First-principles data

compound & space group & theory & result \\
\hline
Al$_4$Co$_2$Fe$_3$W & R-3m & r2SCAN & maximum magnetic moment on an individual atom 0.49 μ_B; μ$_{0M}$ 0.00 T \\
Cr$_2$FeO$_7$ & P1 & r2SCAN+U & maximum magnetic moment on an individual atom 3.85 μ_B; μ$_{0M}$ 0.31 T; magnitude of the spin polarization at the Fermi level 100 %; energy gain of the FM state over the most stable alternative spin configuration 20 meV per magnetic atom \\